compound	space group	case	functional	remark	result
Mg and Zr co-doped wurtzite AlN (16.7% and 16.7% of cation sites, respectively)	-	(0001) film at +3% biaxial strain, one quasi-random Al32Mg8Zr8N48 cell, uniform polarization reversal through the layered hexagonal structure	r2SCAN+rVV10	-	volume per cation site (at the transition state) 21.26 Å³; c/a ratio (at the transition state) 1.317; calculated band gap (at the transition state) 1.0 eV
C-type yttrium oxide	-	Si_Y–V_Y, charge -1, spin 1/2, on the Y site with 6 O at a mean 2.28 Å and the Y site with 6 O at a mean 2.28 Å, about C1 symmetry, nucleus: Y with 6 O at 2.24 to 2.35 Å, 5.32 Å from the atom with the most spin	DD-PBE0 on HSE06 geometries	this charge is never the stable one	net spin on the atom (in its Voronoi cell) 0.001 electrons
surface reaction RhCl(PF3)2(ads) → RhCl(PF3)(ads) + PF3(ads) on CH3-covered Rh(211) (7.9 CH3 per nm²)	-	1.78 nm² cell	harmonic transition-state theory on RPBE//rev-vdW-DF2	the layer rearranges into a higher form than its reference, and a lower one may exist; a pose with a barely broken bond is lower; an adsorbed state may be short-lived; the search may have missed a lower arrangement of the layer; only an estimate, as no saddle converged; may be too fast, as any rise to the separated fragments isn't counted; the reactant is unbound in this method, so this means little	log10 of the forward rate constant in s⁻¹ (200 °C) 11.7; log10 of the forward rate constant in s⁻¹ (300 °C) 11.9; log10 of the forward rate constant in s⁻¹ (400 °C) 12.1
alpha-Al2O3	R-3c	F on O's site next to a vacancy of O, net spin 0 μB at charge +3 and 1 μB at charge +2, in a metastable form at charge +2	r²SCAN	the pair isn't bound at some charges; this method missed its lab check	transition level above valence band (+3/+2) 2.83 eV; transition level below conduction band (+3/+2) 4.32 eV
Zn2SnO4 (P4122) doped with 3.1×10^21 cm^-3 In on Zn sites (12.5% substitution)	-	periodic array of neutral dopants, site beside 4 O, at the undoped r2SCAN lattice, site symmetry 2, no spin-orbit coupling	TASK on r2SCAN geometries	the same calculation in HSE06 missed its lab check; another form is close in energy, and other methods may prefer it	optical effective mass along c (undoped host with as many electrons in rigid bands) 0.599 m_e; optical effective mass perpendicular to c (undoped host with as many electrons in rigid bands) 0.630 m_e
O vacancy with added F near the interface of Al-doped HfO2/SiO2 on Si(001)	-	0.5 Å into the amorphous SiO2 from interface 2, the first interface of SiO2 with HfO2	HISS	one site in one model; the passivant doesn't stay bonded at the defect; not checked against measurements	binding energy (positive if bound) relative to a free F atom (Fermi level at mid-gap of Si) 5.20 eV; binding energy (positive if bound) relative to a free F atom (Fermi level at the CBM of Si) 5.90 eV
α-In2Se3-type Ga2SSe2 monolayer ordered S-Ga-Se-Ga-Se upward	-	the polar form is the one with its fourfold metal below, lowest form kept from a search in a 1×2 cell, on the polar form's lattice, space group Pm	r2SCAN+rVV10	not checked against measurements; only roughly relaxed, and may have returned to the polar or another known form	energy relative to the polar form 22.00 meV per 5-atom cell; magnitude of the electrostatic potential step across it 1.25 V; thickness between its outer atomic planes 7.05 Å
the gas-phase ligand exchange W(CH3)Cl4 + Al(CH3)3 → W(CH3)2Cl3 + Al(CH3)2Cl	-	-	PW6B95-D3(BJ)//ωB97X-D3(BJ)	not checked against measurements; strong spin-orbit coupling is left out	reaction enthalpy at 298 K -66.7 kJ/mol
monoclinic (P21/c) ZrO2 with Ce on 6.25% of the cation sites	-	clamped to the polar phase's (001) plane at +2% biaxial strain, in its own lowest orientation, one quasi-random Zr30Ce2O64 cell	r2SCAN+rVV10	not checked against measurements	calculated band gap (counting any defect levels) 2.5 eV
Si2N2O	Cmc21	F on O's site next to F on O's site, charge -1, spin 1/2, about Cs symmetry, nucleus: O with 2 Si at 1.63 to 1.64 Å, 3.86 Å from the atom with the most spin, mean of 2 alike	HSE06	this charge is never the stable one	principal ¹⁷O hyperfine value (smallest in size) -4.26 MHz; principal ¹⁷O hyperfine value (middle in size) -4.29 MHz; principal ¹⁷O hyperfine value (largest in size) -5.07 MHz; core-polarization part of the isotropic ¹⁷O hyperfine coupling 0.06 MHz
indium phosphide	-	Mg_In–P_In, charge 0, C1 symmetry, local vibrational mode: the 10th highest of 12 found about its light atoms, in a phonon gap	r²SCAN	its lab check passed, but had no case like this; further local modes may be missing	harmonic wavenumber 202 cm-1; harmonic wavenumber (²⁶Mg in place of ²⁴Mg at the defect's Mg) 200 cm-1
solid Hf(iPr-amd)2Cl2	-	molecular crystal, space group P21/c, 8 formula units per primitive cell, hypothetical packing copied from the Zr analogue	PBE0-D4//rev-vdW-DF2	the same calculation in rev-vdW-DF2 missed its lab check on differences between like compounds	static sublimation energy (no vibrations) 115.1 kJ/mol; sublimation enthalpy at 298 K (estimated as the static energy minus 2RT) 110.1 kJ/mol; D4 dispersion part of the static sublimation energy 126.2 kJ/mol
CH3 adsorbed on Ru(0001) precovered with 5.9 C2H5 per nm²	-	1.02 nm² cell	rev-vdW-DF2	-	shortest bond from adsorbate C to surface Ru 2.14 Å; C-H bond length within the adsorbate 1.10 Å
adsorbate-free GaN(10-10)	-	ordered monolayer of the phosphonic acid C4H11O3P (R-PO(OH)2 → RPO3H* + H*, R = butyl, H* on a surface anion), 2.43 molecules per nm², 2 per cell	rev-vdW-DF2	this kind of calculation missed its lab check; such tilts were far too large; protons moved, so the layer isn't quite the equation's product	mean tilt of the tails from the surface normal 87.5 degrees
amorphous phase of In-Ga-Zn-O with 1:2:1 cation stoichiometry	-	Ga atom (bonded to 4 O at 1.81 to 1.85 Å), defect-free, quenched sample 7	r2SCAN with semicore states	such values missed their lab check; a learned potential made the glass	quadrupole coupling C_Q of ⁷¹Ga -20.2 MHz
amorphous In-Zn mixed oxide with a molar In-to-Zn ratio of 1:5	-	O atom (bonded to 1 In and 3 Zn at 1.89 to 2.19 Å), defect-free, quenched sample 6	LAK on r2SCAN geometries	such values missed their lab check; a learned potential made the glass	quadrupole coupling C_Q of ¹⁷O 2.21 MHz